DFT results

When Cl substituting for Ni at the Σ9 (221)[1-10] symmetric tilt grain boundary in CsCl-type NiAl (substituting on the most compressed Ni site, one solute atom per 0.74 nm²) is calculated with DFT (r2SCAN) (remark: not checked against measurements), the ΔE_seg from a substitutional site in bulk NiAl (negative = attractive) is -0.75 eV.